| crystal | space group | system | method | remark | result |
|---|---|---|---|---|---|
| 4H-SiC | - | Ta<sub>i</sub> defect, 4H polytype, charge 0, spin 1/2, about C3v symmetry, nucleus: Si with 4 C at 1.86 to 2.00 Å and 1 Ta at 2.47 Å, 2.47 Å from the atom with the most spin, mean of 3 alike | HSE06 | the isotropic part lacks core polarization | ²⁹Si principal hyperfine coupling constant (smallest in magnitude) 3.88 MHz; intermediate-magnitude principal value of the ²⁹Si hyperfine tensor 8.21 MHz; silicon-29 hyperfine interaction along the principal axis of strongest coupling 8.49 MHz |
| F_W in W(110) (site depth 4.4 Å) | - | F does not stay on-site when relaxed | RPBE on rescaled rev-vdW-DF2 geometries | the same calculation in rev-vdW-DF2 missed its lab check on pure metals | substitution energy of F for W (F referenced to gas-phase HF minus ½ H<sub>2</sub>, W to solid W) 5.04 eV |
| the gas-phase dissociative ionization e⁻ + ZnF(NH2) → ZnF + NH2⁺ + 2 e⁻ | - | - | B2GP-PLYP-D3(BJ)//ωB97X-D3(BJ) | not checked against measurements | minimum energy thermochemically required for the reaction at 0 K 14.55 eV |
| the gas-phase dissociation MoCl4(OH)⁻ → MoCl4⁻ + OH | - | - | ωB97M-V//ωB97X-D3(BJ) | not checked against measurements | D(0 K) 3.63 eV |
| Bi2Nb3S6 | P63/mcm | r2SCAN structure | HSE06 | - | average Fermi velocity 4.93 ×10⁵ m/s |
| bixbyite In<sub>2</sub>O<sub>3</sub> | - | Sc<sub>In</sub> defect, q = 0, 6-fold coordinated In site, host In–O bond lengths 2.13–2.23 Å | r2SCAN | - | mean Bader charge per atom for 4 O atoms lying 2.1 Å from the defect center -1.31 e; mean Bader charge per atom for 2 O atoms lying 2.2 Å from the defect center -1.31 e; mean Bader charge per atom for 2 In atoms lying 3.3 Å from the defect center 1.94 e; mean Bader charge per atom for 4 In atoms lying 3.4 Å from the defect center 1.93 e; mean Bader charge per atom for 2 O atoms lying 3.8 Å from the defect center -1.29 e; net atomic charge from Bader analysis for one In atom 3.8 Å from the center of the defect 1.94 e |
| I loss from cyclic C(CH<sub>2</sub>CH<sub>3</sub>)(SiI<sub>2</sub>)CHCHCHCH* to cyclic C(CH<sub>2</sub>CH<sub>3</sub>)(SiI)CHCHCHCH* and adsorbed I on Si-terminated NiSi<sub>2</sub>(111) | - | - | r2SCAN+rVV10//rev-vdW-DF2 | the same calculation in rev-vdW-DF2 missed its lab check | activation energy (E<sub>a</sub>) relative to the adsorbed reactant state 0.47 eV |
| the gas-phase ligand exchange RhCl(PF3)2 + BH3 → RhH(PF3)2 + BH2Cl | - | - | ωB97X-D3(BJ) | - | Rh–H internuclear separation for the new bond in the first-listed product 1.63 Å; MBO of the newly formed Rh–H bond in product 1 0.71; q<sub>Hirshfeld</sub>(Rh) in product 1 0.07 e |
| Sb–Re pair (neutral atoms, isolated) | - | lowest state found, referenced to the free atoms | scalar-relativistic PBE0 | not checked against measurements | interatomic potential at 0.9 Å 467.6 eV; interatomic potential at 1 Å 297.0 eV |
| Al<sub>2</sub>O<sub>3</sub> with an amorphous structure | - | reaction Al-O + NH3 → Al-NH2 + H-O of one molecule with one Al-O bond, for one representative 1.77 Å Al–O bond, attacked Al coordinated by 4 O, leaving O by 3 Al, at 115° and 118° to the breaking bond | r2SCAN+rVV10 | a learned potential made the glass; other bonds change too | zero-point vibrational energy correction for the pre-reactive complex with respect to the separated molecule and glass 0.18 eV |
| CH3CH2CH2C adsorbed on Al-terminated γ-TiAl(110) | - | - | rev-vdW-DF2 | - | shortest C–Ti bond length between adsorbate and surface 2.08 Å; shortest C–Al bond length between adsorbate and surface 2.11 Å; d<sub>max</sub>(C-C) within the adsorbate 1.54 Å |
| tetragonal (P42/nmc) HfO<sub>2</sub>:Y with Y at a cation-site fraction of 6.25% and compensating V_O at an O-site fraction of 1.56% | - | in-plane cell vectors of the polar phase's (111) plane scaled by +3% biaxial strain, own orientation of lowest energy, one special quasi-random Hf<sub>30</sub>Y<sub>2</sub>O<sub>63</sub> cell | r2SCAN+rVV10 | the tetragonal cell is distorted, and is tetragonal only on average | mass per unit volume 9.949 g cm⁻³; effective polar-mode frequency 252 cm-1 |
| C–Sr pair (neutral atoms, isolated) | - | lowest state found, referenced to the free atoms | scalar-relativistic ωB97M-V | not checked against measurements | interatomic potential at 1.5 Å 3.360 eV; interatomic potential at 1.6 Å 1.818 eV; interatomic potential at 1.8 Å 0.200 eV; interatomic potential at 2 Å -0.974 eV |
| N(CH3)3 adsorbed on Ni(111) | - | - | rev-vdW-DF2 | this method missed its lab check | ΔE<sub>ads</sub> (negative for stable adsorption) -1.11 eV; formation energy taking CH<sub>4</sub>(g), NH<sub>3</sub>(g) and H<sub>2</sub>(g) as reference states 1.52 eV |
| MoSi<sub>2</sub>(10-11) surface reaction (CH<sub>3</sub>)<sub>3</sub>CNH* → (CH<sub>3</sub>)<sub>3</sub>CN* + H* (hexagonal crystal structure, Si-terminated slab) | - | - | harmonic transition-state theory on rev-vdW-DF2 | this method missed its lab check on barriers | base-10 logarithm of the forward reaction rate constant in s⁻¹ at 200 °C 4.2; base-10 logarithm of the forward reaction rate constant in s⁻¹ at 300 °C 5.8; base-10 logarithm of the forward reaction rate constant in s⁻¹ at 400 °C 7.0; log10(k<sub>rev</sub>/s⁻¹) at 300 °C, per site at unit coverages 4.6 |
| pristine TiN (100) facet | - | Ru atom (bonded to 7 C) of intact adsorbed tricarbonyl(2,3-dimethylbutadiene)ruthenium, adsorbate coverage of 0.86 per nm² | RPBE ΔSCF on r2SCAN+rVV10 geometries | its lab check passed, but had no case like this; its calibration, in a metal, may not carry over; less sure for a transition metal in a compound | binding energy E<sub>b</sub> of the ruthenium 3d5/2 level with respect to the Fermi energy after calibration to one experimental line 281.29 eV |
| SiH<sub>3</sub>OC(CH<sub>3</sub>)(CHC(CH<sub>3</sub>)(O)) adsorbed on the Mo (321) facet | - | - | detailed balance with unit sticking on rev-vdW-DF2 | this method missed its lab check on binding energies; a lower, chelated state may have been missed; some starts fell apart, so it may be short-lived | log₁₀ of the desorption rate coefficient in s⁻¹ at 200 °C -25.3; log₁₀ of the desorption rate coefficient in s⁻¹ at 300 °C -17.4; log₁₀ of the desorption rate coefficient in s⁻¹ at 400 °C -11.8 |
| gas-phase electron-impact dissociative ionization Ir(NO) + e⁻ → NO⁺ + Ir + 2e⁻ | - | - | CCSD(T)//ωB97X-D3(BJ) | not checked against measurements; some of this molecule's thresholds have a large triples correction; includes a large, rough spin-orbit shift | minimum energy thermochemically required for the reaction at 0 K 12.12 eV |
| a-InGaZnO (In:Ga:Zn = 3:1:2) | - | O atom (bonded to 3 In and 1 Zn; 2.66 Å from the defect) at an O vacancy (charge +2; the missing O was bonded to 2 In and 2 Zn; nearest metals Zn at 2.1 Å, In at 2.4 Å, In at 2.5 Å, Zn at 2.5 Å and In at 3.2 Å) | HSE06 on r2SCAN geometries | such values missed their lab check; a learned potential made the glass | electric quadrupole coupling constant C_Q of the O-17 nucleus -3.40 MHz |
| gas-phase ligand exchange between IrH(CO)<sub>4</sub> and Al(CH<sub>3</sub>)<sub>3</sub> to form Ir(CH<sub>3</sub>)(CO)<sub>4</sub> and AlH(CH<sub>3</sub>)<sub>2</sub> | - | - | ωB97M-V//ωB97X-D3(BJ) | - | κ<sub>Eckart</sub> (highest TS, 100 °C) 1; κ<sub>Eckart</sub> (highest TS, 200 °C) 1; κ<sub>Eckart</sub> (highest TS, 300 °C) 1; κ<sub>Eckart</sub> (highest TS, 400 °C) 1 |
| a-InGaZnO<sub>4</sub> (cooling rate 270 K/ps) | - | Ga atom (bonded to 4 O; 3.58 Å from the defect) at an O vacancy (charge 0; the missing O was bonded to 1 In and 2 Zn; nearest metals Zn at 1.7 Å, Zn at 1.7 Å, In at 2.5 Å, Ga at 3.6 Å and Zn at 3.6 Å) | r2SCAN | such values missed their lab check; a learned potential made the glass | ⁷¹Ga quadrupolar coupling constant C_Q -9.2 MHz; quadrupole asymmetry parameter η 0.60 |
| a-InGaZnO (In:Ga:Zn = 2:1:1) | - | Zn atom (neighbours O at 1.92, 1.99, 2.02 and 2.19 Å; nearest metal Zn at 2.88 Å; 1.98 Å from the defect) at an O vacancy (charge +1; the missing O was bonded to 2 In and 2 Zn; nearest metals Zn at 1.9 Å, Zn at 2.0 Å, In at 2.4 Å, In at 2.5 Å and Ga at 3.3 Å) | r2SCAN | not checked against measurements; a learned potential made the glass; it may ionize in a larger cell; the isotropic part lacks core polarization; this form is never the stable one in HSE06 | Fermi contact term a<sub>iso</sub> for ⁶⁷Zn 66.5 MHz; ⁶⁷Zn hyperfine coupling A<sub>xx</sub> (smallest-magnitude principal value) 63.0 MHz; ⁶⁷Zn hyperfine principal value (intermediate in magnitude) 64.8 MHz; ⁶⁷Zn hyperfine principal value (largest in magnitude) 71.9 MHz |
| RuAl | Pm-3m | randomly placed F atoms on Ru sites, 2.8 per 100 lattice sites, or 6% of the Ru sites | LDA on PBEsol geometries | many defects may have changed form on relaxing | N(E<sub>F</sub>) 0.77 states/(eV atom) |
| Gd-substituted Pbca ZrO<sub>2</sub> (antipolar orthorhombic), Gd/(all cations) = 12.5%, compensating O vacancy site fraction = 3.12% | - | fully relaxed, single Zr<sub>28</sub>Gd<sub>4</sub>O<sub>62</sub> SQS | HSE06 on r2SCAN+rVV10 geometries | not checked against measurements; a more distorted form of the stress-free polar phase is lower | energy referenced to the polar Pca21 structure -10.4 meV per formula unit |
| BN | F-43m | Ta on B's site, neutral, 2 unpaired electrons | r2SCAN | - | interatomic separation r(Ta-N) for the 4 N atoms closest to Ta 1.92 Å; Ta–N stretching force constant for the 4 nearest N neighbors 26.4 eV/Å² |
| SiOCH model surface of methylated a-SiO<sub>2</sub> (2.8 Si-CH<sub>3</sub>/nm², 1.4 OH/nm²) | - | (1,3-cyclohexadiene)(p-cymene)ruthenium adsorbed on a full inhibitor layer of (dimethylamino)trimethylsilane (bound by SiMe3(NMe2) + H* → SiC3H9* + C2H7N; 0.7 per nm²), 1.45 nm² surface unit cell | transition-state theory on ωB97M-V//r2SCAN+rVV10 | not checked against measurements; one patch of a glass that a learned potential made; the slab may have a lower form; with estimated vibrations | E<sub>a</sub>(molecular desorption, 250 °C) in the Arrhenius rate law 0.83 eV; log10 of the molecular desorption rate constant in s⁻¹ at 150 °C 9.0; log10 of the molecular desorption rate constant in s⁻¹ at 250 °C 10.9; log10 of the molecular desorption rate constant in s⁻¹ at 350 °C 12.2 |
| TiN(001)/a-Ta<sub>2</sub>O<sub>5</sub>/TiN(001) MIM structure with 5.2 added oxygen atoms per nm² | - | model's 2 N atoms bonded to five Ti and one Ta in the electrode in a stack | PBEsol on r2SCAN geometries | atoms' shifts narrowly missed their lab check; one small model of the interface | mean initial-state N 1s CLS relative to the average BE in the electrode interior -0.64 eV; minimum initial-state ΔE<sub>B</sub>(N 1s) relative to the mean E<sub>B</sub> inside the electrode -0.68 eV; highest N 1s binding energy shift in the initial-state approximation, relative to the average binding energy in the electrode interior -0.60 eV |
| Ru | P6<sub>3</sub>/mmc | under uniaxial tension along [2-1-10], all other stress components relaxed | RPBE | - | true stress σ at a tensile strain of 13.8% 27.0 GPa; true stress σ at a tensile strain of 15% 25.5 GPa |
| a-InGaZnO (In:Ga:Zn = 1:2:1) | - | O atom (bonded to 2 In and 2 Zn at 1.96 to 2.19 Å), defect-free, melt-quenched sample 3 | r2SCAN | such values missed their lab check; a learned potential made the glass; the sign means little, as η is near 1 | electric quadrupole coupling constant C_Q of the O-17 nucleus 1.44 MHz; quadrupole asymmetry parameter η 0.90 |
| In-doped Si<sub>3</sub>Ge (P-4m2, 1.56% of Ge sites substituted, 1.9×10²⁰ cm⁻³) | - | non-SOC calculation, ordered alloy host at its undoped r2SCAN lattice constants, periodic neutral impurity array | r2SCAN | the same calculation in HSE06 missed its lab check | m<sub>opt</sub> (pristine host, rigid-band model, equal hole density) 0.315 mₑ; rigid-band unscreened plasma energy of the pristine host at equal hole density 0.908 eV |
| substitutional H at the Ir site 0.3 Å below the Al/Ir-terminated IrAl(110) surface | - | H sits at the side of the vacancy, whose formation is included | BEEF-vdW on rescaled rev-vdW-DF2 geometries | the same calculation in rev-vdW-DF2 missed its lab check on pure metals | substitution energy (H taken from gaseous ½ H2, Ir returned to solid Ir) 1.10 eV; segregation energy relative to the equivalent site 4.4 Å below the surface (negative if this site is favored) -1.11 eV |
| monoclinic HfO<sub>2</sub> | - | Cu<sub>Hf</sub> defect, total magnetization (μB): 2 for q = +1, 1 for q = 0 | HSE06 | the same atoms are lower as another defect; the spin is unsure | total mass-weighted distortion ΔQ (+1/0) 3.15 amu^½ Å; maximum ionic displacement between the +1 and 0 charge states 0.18 Å |